At the rev-vdW-DF2//r²SCAN+rVV10 level, the etch step *CuCl + *Cl → CuCl2(g) (the Cu is an adatom, and takes Cl from the terrace) on Cu(100) with 5.9 Cl per nm² on its terrace (1.01 nm² cell) (remark: not checked against measurements) shows an activation barrier of 0.05 eV and a reverse barrier (from the adsorbed products) of 0.36 eV.
According to r²SCAN+rVV10, the reaction O-H* + SiH2I2 → O-SiH2I* + HI (first ligand exchange) on amorphous SiO2 surface with an OH density of 4.1 nm⁻² (1.45 nm² cell) (remark: this method missed its lab check on barriers; one patch of a glass that a learned potential made) has an activation barrier (from the adsorbed state) of 0.87 eV, a transition-state energy (relative to the separated reactants) of 0.17 eV, a reverse barrier (from the adsorbed products) of 0.81 eV and an overall barrier (largest rise from any state to a later one, desorption included) of 0.87 eV.
At the RPBE//r²SCAN+rVV10 level, the reaction SiH2Br2(g) → SiH2Br* + Br* (dissociative adsorption) at the two atoms of one dimer (bare Si and bare Si) on otherwise H-terminated Si(001)-(2×1) (2.36 nm² cell) (remark: r2SCAN+rVV10 missed its lab check on barriers) shows an activation barrier (from the adsorbed state) of 0.04 eV, a transition-state energy (relative to the separated reactants) of 0.08 eV, a reverse barrier of 1.82 eV and an overall barrier (largest rise from any state to a later one) of 0.08 eV.
At the r²SCAN+rVV10 level, the etch step O3(g) → O (on 3 Ru) + O2 (on 3 Ru) (O3 breaking its O-O bond) on clean Ru(0001) slab (1.01 nm² cell) (remark: not checked against measurements; no saddle was found) shows an activation barrier (from the start of the path) of 0.00 eV.
At the optB88-vdW//r²SCAN+rVV10 level, the reaction Mo(PhEt)2 → C16H19Mo* + H* (by C-H scission; Mo(PhEt)2 = bis(ethylbenzene)molybdenum) at a full inhibitor layer of aniline (bound by aniline → C6H6N* + ½ H2; 2.0 per nm²) on W(110) (clean surface) (1.48 nm² cell) (remark: not checked against measurements) shows an activation barrier (from the adsorbed state) of 0.55 eV.
At the r²SCAN+rVV10 level, the etch step Br2(g) → Br (on 1 Al and 1 N) + Br (on 1 Al) (Br2 breaking its Br-Br bond) on bare (10-10) surface of AlN (0.93 nm² cell) (remark: not checked against measurements; a lower path may exist) shows an activation barrier (from the adsorbed state) of 0.09 eV, a transition-state energy (relative to the separated reactants) of -1.50 eV and a reverse barrier of 1.24 eV.
At the rev-vdW-DF2//r²SCAN+rVV10 level, the reaction Si(nPr)(OMe)3 → Si(nPr)(OMe)2* + OMe* (Si(nPr)(OMe)3 = trimethoxy(propyl)silane) on amorphous MoO3 with 4.1 × 10¹⁴ OH/cm² (model of Mo native oxide) (1.46 nm² cell) (remark: r2SCAN+rVV10 missed its lab check on barriers; from a constrained structure, not a true saddle; one patch of a glass that a learned potential made) shows an activation barrier (from the adsorbed state) of 0.59 eV and a transition-state energy (relative to the separated reactants) of -0.39 eV.
At the RPBE//r²SCAN+rVV10 level, the reaction butanal → C4H7O* + H* (by C-H scission, with the H going to the surface's N) on bare TiN(100) surface (1.16 nm² cell) (remark: r2SCAN+rVV10 missed its lab check on barriers; the path was followed in a higher electronic state) shows an activation barrier (from the adsorbed state) of 1.23 eV and a transition-state energy (relative to the separated reactants) of 1.08 eV.
At the HSE06-D3(BJ)//r²SCAN+rVV10 level, the reaction Si2H6(g) → Si2H5* + H* (dissociative adsorption) at the two atoms of one dimer (bare Ge and bare Ge) on clean Ge/Si(001)-(2×1) surface with three Ge layers on top (2.36 nm² cell) (remark: r2SCAN+rVV10 missed its lab check on barriers) shows an activation barrier (from the adsorbed state) of 0.59 eV, a transition-state energy (relative to the separated reactants) of -0.15 eV, a reverse barrier of 1.79 eV and an overall barrier (largest rise from any state to a later one) of 0.59 eV.
At the ωB97M-V//r²SCAN+rVV10 level, the ligand transfer F* + BCl3 → Cl* + BFCl2, which hands Cl to the added Al atom (originally bonded to 5 F; already with 2 Cl in place of as many F) on α-AlF3(01-12) decorated with a single added AlF3 unit (1.92 nm² cell) (remark: r2SCAN+rVV10 missed its lab check on barriers; a higher saddle may lie on the way; the barrier may be largely the molecule's release from another site) shows an activation barrier (from the adsorbed state) of 1.55 eV, a transition-state energy (relative to the separated reactants) of 0.44 eV and an overall barrier (largest rise from any state to a later one, desorption included) of 1.55 eV.
According to optB88-vdW//r²SCAN+rVV10, the reaction C3H8Cl2NSi* + H* → C3H9Cl2NSi at a full inhibitor layer of trichloro(propyl)silane (bound by Si(nPr)Cl3 + H* → SiC3H7Cl2* + HCl; 2.6 per nm²) on amorphous Si3N4 with 4.3 NH2 and 4.3 NH per nm² (1.16 nm² cell) (remark: r2SCAN+rVV10 missed its lab check on layers' densities and losses; its edge-sharing tetrahedra may be unusually reactive; one patch of a glass that a learned potential made; the slab has a lower form) has an activation barrier of 2.65 eV.
At the r²SCAN+rVV10 level, the reaction BuSH → SBu* + H* (by S-H scission; BuSH = butanethiol) on amorphous HfO2 with 6.7 OH per nm² (1.19 nm² cell) (remark: this method missed its lab check on barriers; one patch of a glass that a learned potential made) shows an activation barrier (from the adsorbed state) of 0.27 eV and a transition-state energy (relative to the separated reactants) of -0.84 eV.
According to r²SCAN+rVV10, the reaction HfCp(NMe2)3 → Hf(C5H5)(NMe2)2* + NMe2* (HfCp(NMe2)3 = (cyclopentadienyl)tris(dimethylamido)hafnium) on Mo(110) (clean surface) (1.12 nm² cell) (remark: this method missed its lab check on barriers; crowded by its periodic images) has an activation barrier (from the adsorbed state) of 0.53 eV and a transition-state energy (relative to the separated reactants) of -2.79 eV.
According to rev-vdW-DF2 on r²SCAN+rVV10 geometries, the reaction Si-O + HF → Si-F + H-O of one molecule with one Si-O bond in methyl-terminated OSG (SiCOH) with Me/Si ≈ 0.33 (Si30C10O55H30 cell) (at the bond with the lowest transition state found) (remark: barely checked against measurements; the glass is a bond-switching model; probably about 0.2 eV too low, to judge by coupled cluster on molecules) has an activation barrier (from the molecule's lowest state beside the bond) of 0.94 eV.
At the r²SCAN+rVV10 level, the etch step (*Ge)3GeH + H2(g) → (*Ge)2GeH2 + *GeH (H2 breaking the Ge-Ge back bond) on Ge(111) with a single hydrogen atom chemisorbed on each first-layer germanium atom (1.25 nm² cell) (remark: this method missed its lab check on barriers) shows an activation barrier (from the adsorbed state) of 2.77 eV, a transition-state energy (relative to the separated reactants) of 2.75 eV and a reverse barrier of 1.68 eV.
At the r²SCAN+rVV10 level, the ligand transfer F* + SiCl4 → Cl* + SiFCl3, which hands Cl to a top Hf atom (originally bonded to 6 F) on amorphous form of HfF4 (1.39 nm² cell) (remark: this method missed its lab check on barriers; one site of one small amorphous model) shows an activation barrier (from the adsorbed state) of 0.61 eV, a transition-state energy (relative to the separated reactants) of 0.09 eV, a reverse barrier (from the adsorbed products) of 0.92 eV and an overall barrier (largest rise from any state to a later one, desorption included) of 0.61 eV.